Computed values

Within DFT-r2SCAN, La$_2$Ir$_4$SbAs$_3$ (P$\bar{4}$m2) is found to have an As 4p electron count per atom (filled states) of 3.4 and an occupied As 4p band center relative to the Fermi level of -4.86 eV.
Within DFT-r2SCAN, BaSeO$_3$ (P2$_1$/m) is found to have a Ba 5p electron count per atom (filled states) of 5.9, a DOS-weighted average of E − E$_{VBM}$ over occupied Ba 5p states of -10.49 eV, a Se 4p electron count per atom (filled states) of 2.2, a DOS-weighted average of E − E$_{VBM}$ over occupied Se 4p states of -4.67 eV, an O 2p electron count per atom (filled states) of 5.0 and a DOS-weighted average of E − E$_{VBM}$ over occupied O 2p states of -2.30 eV.
Cs$_2$YGaCl$_6$ (P2$_1$/c) was studied in r2SCAN+rVV10, where its Cs 5p electron count per atom (filled states) equals 6.0, its DOS-weighted average of E − E$_{VBM}$ over occupied Cs 5p states equals -7.39 eV, its Y 4d electron count per atom (filled states) equals 1.7, its Ga 4s electron count per atom (filled states) equals 1.9, its DOS-weighted average of E − E$_{VBM}$ over occupied Ga 4s states equals -2.46 eV and its Ga 4p electron count per atom (filled states) equals 0.9.
AgPb$_4$O$_4$Cl (P4/n) was studied in r2SCAN+rVV10, where its Ag 4d electron count per atom (filled states) equals 9.9, its DOS-weighted average of E − E$_{VBM}$ over occupied Ag 4d states equals -2.07 eV, its Pb 6s electron count per atom (filled states) equals 1.7, its DOS-weighted average of E − E$_{VBM}$ over occupied Pb 6s states equals -5.97 eV, its Pb 6p electron count per atom (filled states) equals 1.2 and its DOS-weighted average of E − E$_{VBM}$ over occupied Pb 6p states equals -2.63 eV.
Within r2SCAN+U, Cs$_2$MnF$_5$ (P4/mmm) is found to have a Cs 5p electron count per atom (filled states) of 6.0, a DOS-weighted average of E − E$_{VBM}$ over occupied Cs 5p states of -6.51 eV, a Mn 3d electron count per atom (filled states) of 4.8, a DOS-weighted average of E − E$_{VBM}$ over occupied Mn 3d states of -3.35 eV, a F 2p electron count per atom (filled states) of 5.7 and a DOS-weighted average of E − E$_{VBM}$ over occupied F 2p states of -3.25 eV.
Within DFT-r2SCAN, GaRuSbO$_6$ (P4$_2$nm) is found to have a Ga 4s electron count per atom (filled states) of 0.5, a DOS-weighted average of E − E$_{VBM}$ over occupied Ga 4s states of -7.24 eV, a Ga 4p electron count per atom (filled states) of 0.7, a DOS-weighted average of E − E$_{VBM}$ over occupied Ga 4p states of -5.35 eV, a Ru 4d electron count per atom (filled states) of 5.8 and a DOS-weighted average of E − E$_{VBM}$ over occupied Ru 4d states of -3.29 eV.
Al$_2$S$_2$IBr (Cm) was studied in r2SCAN+rVV10, where its Al 3p electron count per atom (filled states) equals 1.6, its S 3p electron count per atom (filled states) equals 4.7, its DOS-weighted average of E − E$_{VBM}$ over occupied S 3p states equals -3.66 eV, its I 5p electron count per atom (filled states) equals 5.2, its DOS-weighted average of E − E$_{VBM}$ over occupied I 5p states equals -2.07 eV and its Br 4p electron count per atom (filled states) equals 5.4.
NiOsF$_6$ (R$\bar{3}$) was studied in r2SCAN+U, where its Ni 3d electron count per atom (filled states) equals 8.1, its DOS-weighted average of E − E$_{VBM}$ over occupied Ni 3d states equals -4.19 eV, its Os 5d electron count per atom (filled states) equals 5.4, its DOS-weighted average of E − E$_{VBM}$ over occupied Os 5d states equals -3.94 eV, its F 2p electron count per atom (filled states) equals 5.6 and its DOS-weighted average of E − E$_{VBM}$ over occupied F 2p states equals -5.93 eV.